Calculated properties

compound; symmetry; system; theory; remark; result
Tl2CsScF6; I4/m; under 2 GPa; GGA-PBEsol; doubtful; hole mass (harmonic mean over directions) 1.357 m_e
rock-salt RbBr; -; (110) plane strained biaxially by +3%, remaining dimensions unchanged; GGA-PBE; -; "hole mass (harmonic mean over directions) 1.772 m_e; energy relative to the unstrained cell 5.875 meV/atom; mean in-plane stress, positive in tension 0.711 GPa"
NaBiSn2O6; P4mm; under 4.5 GPa; GGA-PBE; -; hole mass (harmonic mean over directions) 1.919 m_e
Ta3VO10; Pm; -; GGA-PBEsol; -; hole mass (harmonic mean over directions) 3.343 m_e
ordered Zn0.5Cd0.5S0.5Se0.5; Pm; +2% [010] uniaxial strain; GGA-PBEsol; -; hole mass (harmonic mean over directions) 0.249 m_e
Tl3ClBr2; P-6m2; -; GGA-PBE; -; hole mass (harmonic mean over directions) 0.345 m_e
KLaTi2O6; P4/mmm; -; TPSS; doubtful; hole mass (harmonic mean over directions) 1.367 m_e
antifluorite Li2O; -; -; GLLB-SC; -; hole mass (harmonic mean over directions) 2.425 m_e
AlB5P6; Cm; -; r2SCAN meta-GGA; -; hole mass (harmonic mean over directions) 0.382 m_e
SnPtS2Se2; -; 2D slab, isotropic in-plane strain of +1.2%; RPBE; -; hole mass (harmonic mean over directions) 0.471 m_e
CaVAsO6; Cm; -; DFT-LDA; doubtful; hole mass (harmonic mean over directions) 6.154 m_e
ordered In0.5Ga0.5AlO3; R3; under 2.5 GPa; GGA-PBEsol; -; hole mass (harmonic mean over directions) 1.782 m_e
K2BaGeO4; C2; lattice parameters set to K2PbGeO4 values; GGA-PBEsol; -; hole mass (harmonic mean over directions) 1.933 m_e
CdSn2O3; C2/m; +2.4% [010] uniaxial strain; GGA-PBEsol; -; hole mass (harmonic mean over directions) 1.337 m_e
Lu2YAlO6; I4/m; -; revPBE; doubtful; hole mass (harmonic mean over directions) 1.262 m_e
ordered Cs0.5Rb0.5Br; P4/mmm; lattice parameters set to CsRbCl2 values; AM05; doubtful; hole mass (harmonic mean over directions) 1.206 m_e
ScGaAlN3; P3m1; -; GGA-PBEsol; doubtful; hole mass (harmonic mean over directions) 0.778 m_e
LaYAlGaO6; R3; -; r2SCAN meta-GGA; doubtful; hole mass (harmonic mean over directions) 1.713 m_e
willemite-II Si3N4; -; +1% equibiaxial strain in (001); GGA-PBEsol; doubtful; hole mass (harmonic mean over directions) 1.336 m_e
ordered In0.25Ga0.375Al0.375N; Pm; -2% equibiaxial strain in (001); r2SCAN meta-GGA; -; "hole mass (harmonic mean over directions) 0.668 m_e; energy relative to the unstrained cell 12.40 meV/atom; mean in-plane stress, positive in tension -8.303 GPa"
SrC2N2Te2; C2/c; -; GLLB-SC; doubtful; hole mass (harmonic mean over directions) 1.355 m_e
Sc2AlN3; Immm; +3% biaxial strain in the (001) plane; r²SCAN+rVV10; -; "hole mass (harmonic mean over directions) 0.443 m_e; energy relative to the unstrained cell 28.94 meV/atom; mean in-plane stress, positive in tension 14.31 GPa"
Sc5Al2N7; C2/m; -; MS2; -; hole mass (harmonic mean over directions) 0.408 m_e
BAl2As2Sb; Cm; -; LAK; doubtful; hole mass (harmonic mean over directions) 0.207 m_e